Crystal  Symmetry  System  Functional  Remark  Result
tetragonal HfZr3S8  P-4m2  -  GGA-PBEsol  -  m_e* 0.24 mₑ
rhombohedral HgIn4Sb4Se  R3m  -  optB88-vdW  -  calculated energy band gap 0.0 eV
cubic Tm3PbB  Pm-3m  -  PET-OMat-S (machine-learned potential)  -  volume per atom 24 A^3/atom
Ca3Y  P4/mmm  -  GGA-PBEsol  -  enthalpy of formation 0.1 eV/atom
Ba2VO3  C2/m  -  AM05  -  net magnetization 0.0 μB/atom
monoclinic GaSbSe  Cm  external pressure of 1 GPa  rev-vdW-DF2  -  calculated energy band gap 1.0 eV
orthorhombic CdHg4SeTe4  Imm2  -  SevenNet-l3i5 (machine-learned potential)  -  volume per atom 36 A^3/atom
tetragonal Sn5Ge3O8  P4mm  -2.4% isotropic strain within the (001) plane  rev-vdW-DF2  -  m_e* 0.28 mₑ
monoclinic Sn2BiScSe2S3  Cm  -  r²SCAN  -  hole effective mass (harmonic mean over directions) 0.321 mₑ
trigonal Fr2KI3  P-3m1  P-3m1 ordering, 33% unlike pairs  HSE  -  calculated energy band gap 4.5 eV
monoclinic CuMgAlSe3  Cm  cell parameters taken from CuCdAlSe3  AM05  -  calculated energy band gap 0.7 eV
In2W3O12  Pbcn  +1.5% biaxial strain in the (001) plane  DD-RSH-CAM  -  calculated energy band gap 8.5 eV
monoclinic Sc3Ru2Zn4  C2/m  -  r²SCAN  -  enthalpy of formation -0.4 eV/atom
orthorhombic GeSiO4  Fdd2  +1.5% axial strain in the [001] direction  MS0  -  m_e* 0.49 mₑ
orthorhombic Cs4Au2AsP  Amm2  -  PET-OMAD-S (machine-learned potential)  -  volume per atom 34 A^3/atom
orthorhombic CuInSbSe4  Imma  -  SevenNet-0 (machine-learned potential)  -  Voigt–Reuss–Hill shear modulus 7.25 GPa; Hill Young's modulus E_H 20.77 GPa; Hill-averaged Poisson ratio 0.432; longitudinal acoustic velocity (polycrystalline average) 3.263 km/s; polycrystalline transverse sound velocity 1.125 km/s; θ_D from elastic constants 129.3 K
trigonal SnSeTe  P3m1  cell parameters taken from PtSeTe  rev-vdW-DF2  -  mean nearest-neighbour distance 2.763 Å; average Sn-site bond length (6 nearest neighbors) 2.782 Å
tetragonal Ga2PAs  P4/mmm  -  r2SCAN+D3(BJ)  -  density of electronic states g(E) within roughly 0.2 eV on either side of the Fermi level 0.467 states/eV per atom; mean carrier speed at the Fermi energy 7.522 10⁵ m/s
In2SnS5  P1  -  AM05  -  hole effective mass (harmonic mean over directions) 0.892 mₑ
hexagonal FeGe  P6/mmm  +1.6% axial strain in the [11-20] direction  PBEsol+DMFT  -  largest persistent d-electron local moment in the paramagnet 1.196 μ_B; maximum equal-time d-shell moment 1.986 μ_B; quasiparticle mass enhancement 2.662
CuZnO2  I41/amd  -  SevenNet-l3i5 (machine-learned potential)  -  minimum optical phonon frequency ω_min at the Γ point (imaginary modes negative) 119.4 cm^-1
rhombohedral ScZr3Co8  R3m  -  LAK  doubtful: it includes the strain energy of another functional's geometry  enthalpy of formation 0.1 eV/atom
MnPt5Co6  Cmmm  -  GGA-PBEsol  -  density of electronic states g(E) within roughly 0.4 eV on either side of the Fermi level 1.331 states/eV per atom; spin polarization around the Fermi energy -35.73 %; maximum spin magnetic moment on a single atom 3.100 μ_B
hexagonal Lu3CuSnSe7  P63  -  r²SCAN  -  ρ 7.364 g cm⁻³; mean nearest-neighbour distance 2.534 Å; unit cell dimension a 10.04 Å; lattice parameter c 6.506 Å; average Lu-site bond length (9 nearest neighbors) 3.093 Å